DFT results

HSE06 hybrid DFT gives the (010) face of SrZnSn2 in P21/m (6.8 Å film) a calculated band gap of 0.00 eV.

DFT (PBEsol) predicts that ScPt2Ge in Cmcm has a transverse speed of sound in a polycrystal of 2.185 km/s and an elastic Debye temperature of 288.0 K.

r2SCAN meta-GGA predicts that Li_Cu in Mg4CuO5 in I4/mmm (1 in 5) has a density of states within about 0.4 eV of the Fermi level of 0.070 states/eV per atom, a spin polarisation near the Fermi level of -86.08 %, a net spin moment of the cell of 5 μB and a largest spin moment on one atom of 0.764 μB.

SevenNet-l3i5 (machine-learned potential) predicts that Ca_Ta in M'-yttrium tantalate in P2/c (1 in 4) has a substitution energy of 7.69 eV.

HSE06 hybrid DFT gives the (101) face of Mg2GeSe4 in I-42m (5.2 Å film) an ionization energy of 6.96 eV.

HSE06 hybrid DFT predicts that Ir3Rh3TiAl in Fmmm has a calculated band gap of 0.00 eV.

DFT (PBEsol) gives neutral V_In (6-fold site) in Pd3In2S2 in R-3m (28-atom cell) a density of states within about 0.4 eV of the Fermi level of 0.428 states/eV per atom.

TASK predicts that the (110) face of Na2HgSe2 in I4/mmm (9.0 Å film) has a calculated band gap of 2.67 eV.

DFT-LDA gives A15 V3Pd in Pm-3n a density of states within about 0.4 eV of the Fermi level of 1.391 states/eV per atom.

vdW-DF-cx gives LiSr3IrO6 in R-3c a density of states within about 0.4 eV of the Fermi level of 0.414 states/eV per atom, a spin polarisation near the Fermi level of -43.56 % and a largest spin moment on one atom of 1.030 μB.

PBEsol+SOC predicts that Sn_Te in tellurium trioxide (TeO3) in R-3c (1 in 8) has a net spin moment of the cell of 2 μB, a largest spin moment on one atom of 0.152 μB and a largest orbital moment on one atom, in size of 0.003 μB.

PET-OMat-S (machine-learned potential) gives BaSrNiO4 in Cmcm a transverse speed of sound in a polycrystal of 2.713 km/s and an elastic Debye temperature of 369.7 K.

r2SCAN meta-GGA gives the (100) face of V10Co in C2/m (10.4 Å film) a mean distance to the nearest neighbour of 2.411 Å, a distance between the film's outermost nuclei of 9.728 Å and a shortest distance between two atoms of 2.299 Å.

r2SCAN meta-GGA predicts that YPdGa in Pnma has a lattice constant a of 6.995 Å, a lattice constant b of 4.460 Å, a lattice constant c of 7.537 Å, a density of 7.487 g/cm³, a mean distance to the nearest neighbour of 2.698 Å and a shortest distance between two atoms of 2.586 Å.

HSEsol gives neutral V_Se (next to 1 Pt and 2 Te) in a sheet of PtTeSe4 (36-atom cell) an electron affinity of 4.55 eV.

vdW-DF-C09 gives Mn substituting for Cr in WCr4Al in F-43m (1 in 16) a density of states within about 0.4 eV of the Fermi level of 0.752 states/eV per atom.